First-principles data

rutile SnO2 (P42/mnm), Na_Sn defect, charge state -3, free-carrier scattering neglected, defect concentration 1 × 10²⁰ cm⁻³, directionally averaged | PBEsol (partly with r²SCAN force constants) + T-matrix and Boltzmann transport (remark: the same calculation in r2SCAN missed its lab check on dopants that give free carriers; the defect's scattering is probably a little low; the change in the bonds probably reaches beyond the atoms calculated) | lattice thermal conductivity at 300 K (with only the defect's force-constant change): 25.1 W/(m K)
Ni5Sb2 (C2/m), r2SCAN structure, axes b < c < a | PBEsol + Boltzmann transport with a constant mean free path (remark: the same calculation in r2SCAN missed its lab check; the mean Hall coefficient's sign depends on the scattering that is assumed) | ordinary weak-field Hall coefficient at 295 K (negative if electron-like) (averaged over directions): -0.062 ×10⁻¹⁰ m³/C
amorphous HfO2 film surface with an areal OH density of 6.7/nm², reaction Hf(NEtMe)4 → HfC12H32N4(H)* (in which the surface's O-H bond parts, with what it took from the surface in brackets; Hf(NEtMe)4 = tetrakis(ethylmethylamido)hafnium) at a full inhibitor layer of trimethoxy(propyl)silane (bound by Si(nPr)(OMe)3 + H* → SiC5H13O2* + CH4O; 2.5 per nm²), less one molecule per cell,, cell footprint 1.19 nm², gas pressure set to 10 Pa | transition-state theory on r²SCAN+rVV10 (remark: not checked against measurements; crowded by its periodic images; one patch of a glass that a learned potential made; the product can fall back, so it assumes a further step that takes 1 s; with estimated vibrations) | log10 of the net rate per site in s⁻¹, ignoring competing reactions (150 °C): -10.5 | log10 of the net rate per site in s⁻¹, ignoring competing reactions (250 °C): -12.4 | log10 of the net rate per site in s⁻¹, ignoring competing reactions (350 °C): -13.6
H abstraction from adsorbed SiH3OC(CH3)(CHC(CH3)(O)), giving SiH2OC(CH3)(CHC(CH3)(O))* + H*, on Cu(111) | r²SCAN+rVV10//rev-vdW-DF2 (remark: not checked against measurements; a lower, chelated state may have been missed) | reaction energy (each species adsorbed separately): -0.59 eV
β-Si3N4(0001) with F and NH coverages of 6.0 and 6.0 nm⁻², respectively, reaction Si* + F* + Al(CH3)3(g) → Si(CH3)* + AlF(CH3)2(g) at a top Si atom (originally bonded to 3 N and 1 F), cell area 1.50 nm² | ωB97M-V//r²SCAN+rVV10 (remark: not checked against measurements) | reaction energy of the ligand's uptake: -0.43 eV
single gas-phase pair of neutral C and Sr atoms, collision: head-on, energy: CM frame, electronic state: lowest found | scalar-relativistic Hartree-Fock (remark: not checked against measurements) | distance of closest approach (at 1000 eV): 0.3937 Å | distance of closest approach (at 3000 eV): 0.2456 Å
amorphous form of InGaZnO4, O atom (bonded to 1 Ga and 2 Zn; 2.96 Å from the defect) at an O vacancy holding one H (charge -1; as H on metal; the missing O was bonded to 3 In and 1 Zn; nearest metals Zn at 1.6 Å, In at 1.9 Å, In at 2.4 Å, In at 2.4 Å and Ga at 3.5 Å) | HSE06 on r²SCAN geometries (remark: such values missed their lab check; a learned potential made the glass; metals trap two of the electrons, and in HSE06 such forms are almost never as stable as charge +1) | quadrupole coupling C_Q of ¹⁷O: 5.52 MHz
reaction of adsorbed NH3 with adsorbed F to form adsorbed NH2 and adsorbed HF on the Si-terminated (111) facet of NiSi2 | harmonic transition-state theory on rev-vdW-DF2 (remark: this method missed its lab check on barriers; a lower minimum than the products' lies just after the saddle; no saddle was found on the path) | log10 of the backward rate constant in s⁻¹ (300 °C, per site at unit coverages): 13.1
amorphous indium zinc oxide with an atomic In:Zn ratio of 1:3, Zn atom (neighbours O at 1.93, 1.95, 2.03 and 2.05 Å; nearest metal Zn at 2.55 Å; 1.83 Å from the defect) at an O vacancy (charge +2; the missing O was bonded to 2 In and 2 Zn; nearest metals Zn at 1.8 Å, Zn at 2.4 Å, In at 2.6 Å, Zn at 2.6 Å and In at 2.7 Å) | r2SCAN meta-GGA (remark: such values missed their lab check; a learned potential made the glass) | quadrupole coupling C_Q of ⁶⁷Zn: 17.7 MHz | field-gradient asymmetry η: 0.41
Sc-doped layered hexagonal AlN (8.33% of cation sites, layers held flat), pinned to the wurtzite polymorph's (0001) surface mesh, biaxial in-plane strain of 0%, cation disorder from a single Al44Sc4N48 SQS | r2SCAN meta-GGA (remark: not checked against measurements) | energy relative to the wurtzite film: 385.3 meV per formula unit
gas-phase reaction VO(NMe2)3 → V(O)H(NMe2)2 + MeN=CH2 | transition-state theory on r²SCAN-D4//PBE0-D3(BJ) (remark: not checked against measurements) | log10 of the high-pressure rate constant in s⁻¹ (200 °C): -9.8 | log10 of the high-pressure rate constant in s⁻¹ (300 °C): -5.8 | log10 of the high-pressure rate constant in s⁻¹ (400 °C): -2.9
amorphous In-Ga oxide (In:Ga = 1:1), In atom (bonded to 7 O at 2.12 to 2.56 Å), defect-free, quenched sample 1 | r²SCAN with semicore states (remark: such values missed their lab check, which had only other elements; a learned potential made the glass) | quadrupole coupling C_Q of ¹¹⁵In: 104 MHz